DFT results

Within r2SCAN+rVV10, one adsorbed Ag atom on a (0001)-oriented Ti substrate compressed by 3% along both in-plane directions (remark: this method missed its lab check on metal adatoms; the clean slab's structure differs between functionals) is found to have an adsorption energy from the free atom (negative if bound) of -3.074 eV. A surface Ti atom (bonded to 5 N, and to Cl of the adsorbate; 0.1 Å below the adsorbate-free surface's top heavy atom; one of 3 alike) beside the adsorbed product of the step ZrCl4 → ZrCl3* + Cl* on clean TiN(100) (adsorbed at an areal density of 0.86/nm²) was studied in r2SCAN on r2SCAN+rVV10 geometries (remark: the product may have lower forms), where its Bader charge of Ti (ground state) equals 1.80 e, its Bader charge of Ti (with the core hole, counting its charge) equals 1.42 e and its range of the initial-state Ti 2p3/2 shifts over the like atoms (highest less lowest) equals 0.18 eV. An In atom (bonded to 5 O at 2.05 to 2.23 Å) in amorphous In-Ga-Zn oxide (In:Ga:Zn = 2:3:1) (defect-free, quenched sample 8) was studied in r²SCAN (remark: such values missed their lab check, which had only other elements; a learned potential made the glass), where its quadrupole coupling C_Q of ¹¹⁵In equals 335 MHz and its field-gradient asymmetry η equals 0.46. the loss of one H atom from adsorbed CH3CH2I to the Ir(111) surface, leaving CH3CHI* and H*, at a PF3 precoverage of 2.9 per nm² (1.03 nm² surface supercell) was studied in r2SCAN+rVV10//rev-vdW-DF2 (remark: the same calculation in rev-vdW-DF2 missed its lab check on clean surfaces' barriers; further bonds break past the saddle), where its activation barrier from the adsorbed reactant equals 0.92 eV and its energy of the transition state less that on the clean surface, both relative to the gas equals 0.16 eV. Within r2SCAN+rVV10, a gain peak (mostly the O-H stretch of OH bonded to Hf and Si) in the infrared difference spectrum (after less before, reacting groups only, field normal to the surface, 20 cm-1 line width) of the step O-Hf(OMe)3* + H2O → O-Hf(OH)(OMe)2* + MeOH (earlier: Hf(OMe)4 monomer binds at O-H and loses OMe as MeOH) on α-cristobalite SiO2(101) slab bearing 4.9 single silanols (≡Si-OH) per square nanometer of surface (1.6 nm² supercell) (remark: such values missed their lab check in r2SCAN+rVV10; the product may have lower forms) is found to have a harmonic wavenumber of 3699 cm-1. polar orthorhombic (Pca21) Hf0.5Zr0.5O2 with Al on 6.25% of the cation sites and Ta on 6.25% of the cation sites ((001) film at -2% biaxial strain, one quasi-random Hf14Zr14Al2Ta2O64 cell, uniform polarization reversal with oxygen crossing the cation planes, through Pbcm) was studied in r2SCAN+rVV10, where its volume per cation site (at the transition state) equals 31.85 Å³ and its calculated band gap (at the transition state) equals 4.0 eV. Within HSE06, oxygen vacancy near the a-ZrO2/a-SiO2 interface (layer: amorphous SiO2, distance from interface 2: 5.6 Å, bonded atoms: 2 Si) (remark: one site in one model; includes a wider rearrangement of the stack; not converged with the cell's size; this method missed its lab check) is found to have a transition level above valence band of amorphous ZrO2 (+2/0) of 2.60 eV, a transition level below conduction band of amorphous ZrO2 (+2/0) of 2.46 eV, a transition level above valence band of amorphous SiO2 (+2/0) of 3.11 eV and a transition level below conduction band of amorphous SiO2 (+2/0) of 4.36 eV. Within HSE06, gold ad-atom on a free-standing MoSi2N4 sheet one layer thick (remark: a charge is only barely stable) is found to have a most stable charge with Fermi level in mid gap of 0.00 e, a highest stable charge of 1 e and a lowest stable charge of -1 e. Within r2SCAN+rVV10, the etch step (*N)2(*NH)SiF + CHF3(g) → (*N)2SiF2 + *NH(CHF2) (CHF3 breaking the Si-N back bond (to *NH)) on amorphous Si3N4 with 4.3 × 10¹⁴ F/cm² and 4.3 × 10¹⁴ NH/cm² (at the Si atom initially bonded to one F (1.59 Å) and three N (1.69, 1.80, 1.84 Å), 1.69 Å bond cleaved, 1.16 nm² surface cell) (remark: not checked against measurements; one patch of a glass that a learned potential made; one site of one small amorphous model; the surface is metastable, as it has a lower form) is found to have an adsorption energy before reaction (negative if bound) of -0.36 eV. the reactant complex (RC) of the protolysis Nb(CH3)3Cl2(g) + N2H4(g) → Nb(NH2NH)(CH3)2Cl2(g) + CH4(g) (singlet spin state) was studied in r2SCAN-D4//ωB97X-D3(BJ) (remark: not checked against measurements), where its enthalpy at 298 K relative to the separated reactants equals -54.5 kJ/mol. Co_4 supported on adsorbate-free hexagonal-phase La2O3(0001) (unreacted adsorbed state) was studied in HSE06+D3(BJ)//r2SCAN+rVV10 (remark: the same calculation in r2SCAN+rVV10 missed its lab check), where its energy of the heaped or upright form less the flat-lying form equals 0.47 eV. The reaction Si-H* + InMe3 → Si-InMe2* + CH4 (ligand exchange on a hydrogen-ended surface) on H-passivated Si(110) with a single H on every outermost Si atom (1.25 nm² surface cell) was studied in r2SCAN+rVV10 (remark: its k-points omit Γ, so the gap may be too wide), where its highest occupied level of the slab (before the step, relative to vacuum) equals -5.31 eV, its lowest unoccupied level of the slab (before the step, relative to vacuum) equals -3.23 eV and its highest occupied level of the slab (after the step, with any gaseous product gone, relative to vacuum) equals -5.16 eV. A Cl atom (bonded to W, and to Al of the surface; Cl-W 2.47 Å, Cl-surface Al 2.34 Å; one of 2 alike) of intact adsorbed WCl6 on clean NiAl(110) (adsorbed at an areal density of 1.08/nm²) was studied in PBEsol ΔSCF on r2SCAN+rVV10 geometries (remark: not checked against measurements; partly dissociated, with a bond stretched by over 18%; may be in another magnetic state; at best metastable, as a reacted form is lower), where its core-level Cl 2p3/2 binding-energy shift (relative to Cl bonded to W in gaseous WCl6, after adding the adsorbate-free surface's work function) equals -2.06 eV. A free-standing 1.12 nm thick (111) film of RuAl in Pm-3m (13 atomic layers, both faces Al-terminated, with 6.5 F atoms/nm² adsorbed in an ordered layer on the top face) was studied in PBEsol on rescaled r2SCAN geometries, where its density of states at the Fermi level (per atom of the conductor) equals 0.948 states/(eV atom). perovskite-type SrHfO3 in which sodium replaces 1 of the strontium atoms and fluorine replaces 1 of the oxygen atoms in 8 formula units (lowest-energy configuration found, zero stress, space group Pm, pseudocubic axes a ≤ b ≤ c, single-domain response at 0 K and constant strain) was studied in r2SCAN+rVV10 with PBEsol's Born charges and ε∞ (remark: not checked against measurements; its force constants are noisier than usual), where its polarization induced by 1 MV/cm (along a, in the softer sense) equals 2.37 μC/cm² and its energy density stored at 1 MV/cm (along a, in the softer sense) equals 1.18 J/cm³. A free-standing 1.47 nm diameter [100] nanowire of OsAl in Pm-3m (38 atoms per repeat, as Al19Os19, 300 K, current along the wire) was studied in RPBE on rescaled r2SCAN geometries (remark: not checked against measurements; functionals differ widely on its moments), where its ballistic conductance equals 17.9 G₀, its ballistic conductance per cross-sectional area equals 0.795 ×10¹⁵ S/m², its ratio to the bulk's ballistic conductance per area equals 0.645, its ratio to the bulk's conductivity (at the same constant relaxation time) equals 0.435 and its share of the ballistic conductance in the majority spin channel equals 49 %.